Within PET-OMat-S (machine-learned potential), the (110) tetragonal Y4Ag3Zn surface (space group No. 123) (thickness t = 7.5 Å) is found to have a specific surface energy of 0.89 J/m2.

tetragonal Fr2AgAuCl6 (space group No. 139) was studied in PET-MAD-S 1.6 (machine-learned potential), where its bulk modulus B equals 29 GPa.

the (101) scheelite-type NaReO4 surface (thickness t = 9.8 Å) was studied in GGA-PBEsol, where its ionization potential (IP) equals 7.13 eV.

the (110) monoclinic Ca2W2N5 surface (space group No. 12) (thickness t = 14.0 Å) was studied in r²SCAN, where its avg. NN distance r_NN equals 1.958 angstrom, its geometric slab thickness excluding atomic radii equals 13.14 angstrom and its shortest interatomic contact equals 1.758 angstrom.

Ca6AuSb2 (space group P-62m) was studied in r2SCAN+SOC (remark: doubtful: the k-mesh, or the interpolation on it, may be too coarse), where its DOS near E_F (about ±0.2 eV) equals 0.243 states/eV per atom.

Within GGA-PBEsol, Be3Mn4Si3O12Se (space group P-43n) (remark: not the ground state) is found to have a bulk modulus B of 122 GPa.

monoclinic Ag4SbAs3Se4 (space group No. 6) was studied in DFT-LDA, where its theoretical energy gap equals 0.00 eV.

the (100) monoclinic Pd5Ag2 surface (space group No. 15) (thickness t = 12.3 Å) was studied in GGA-PBEsol, where its WF equals 4.96 eV.

Within HSE, triclinic W4Ru6NiPt (space group No. 1) is found to have a volume of 14.1 Å³ per atom.

Within rev-vdW-DF2, trigonal Hf4ZrS8Te2 (space group No. 156) is found to have a DOS near E_F (about ±0.4 eV) of 0.233 states/eV per atom.

Within GGA-PBEsol, the (001) triclinic Ni2SeTe2 surface (space group No. 2) (thickness t = 14.9 Å) is found to have a DOS near E_F (about ±0.2 eV) of 0.645 states/eV per atom.

Within r2SCAN+SOC, an aluminum-for-indium substitution in tetragonal Ca2Au3InGa4 (space group No. 115) (substituted fraction x = 1/4) (remark: doubtful: it includes the strain energy of another functional's geometry) is found to have a ΔE_sub of -0.21 eV.

Within rVV10, a sheet of triclinic NiV2F12 (space group No. 2) (number of layers: 1) is found to have a maximum site-projected spin moment of 1.683 Bohr magnetons.

Ti6HfCN6 (space group R3m) was studied in r²SCAN, where its DOS near E_F (about ±0.4 eV) equals 0.380 states/eV per atom.

Within r²SCAN, a lead-for-magnesium substitution (13-fold site) in hexagonal Mg2Ga (space group No. 189) (substituted fraction x = 1/18) (remark: doubtful) is found to have a DOS near E_F (about ±0.4 eV) of 0.313 states/eV per atom.

Within PET-OMat-S+D3(BJ) (machine-learned potential), a sheet of In3GaTe2Se2 (space group Pm) (1 layer) is found to have a cleaving energy of 0.30 J/m2.